DFT results

L12 PdCu₃, Bi dopant on a Pd site, substituted fraction x = 1/8
functional: DFT (r2SCAN)
energy of substitution: 1.53 eV

EuCd2Sb2 (P-3m1)
functional: DFT (PBEsol)
spin polarization around the Fermi energy: 91.17 %
highest spin magnetic moment among all atomic sites: 6.875 Bohr magnetons

francium lutetium selenide (FrLuSe₂) (R3̄m)
functional: PET-MAD-S 1.6+D3(BJ) (machine-learned potential)
Voigt–Reuss–Hill shear modulus: 21.40 GPa
E_Hill: 53.43 GPa
C11: 69.10 GPa
C12: 18.12 GPa
C13: 17.89 GPa
C33: 73.08 GPa

Au₆Cu₂Ga intermetallic (C2/m), neutral Au antisite on the Ga site, supercell size: 36 atoms
functional: r²SCAN+SOC
density of electronic states g(E) within roughly 0.4 eV on either side of the Fermi level: 0.281 states/eV per atom

Ti₄CoSn intermetallic (P4/mcc)
functional: DFT (r2SCAN)
lattice parameter a: 6.211 Å
lattice parameter c: 5.308 Å
volumetric mass density: 5.986 g/cm³
average nearest-neighbor distance: 2.533 Å
min. internuclear distance: 2.509 Å

Fr2PtH2 (I4/mmm), Rh substituting for Pt, 1 in 5
functional: DFT (PBEsol)
total spin moment per cell: 1 Bohr magnetons
highest spin magnetic moment among all atomic sites: 0.420 Bohr magnetons

Chevrel phase CaMo₆S₈, Te dopant on a S site (next to 1 Ca and 3 Mo), substituted fraction x = 1/16
functional: DFT (r2SCAN)
remark: doubtful: the average over energy may be far from the value at the Fermi level itself, and can even change the other way
density of electronic states g(E) within roughly 0.4 eV on either side of the Fermi level: 0.449 states/eV per atom

indium chromium oxide (InCrO₃) (Pnma)
functional: vdW-DF2
remark: not the ground state
net magnetic moment μ: 0.60 μ_B/atom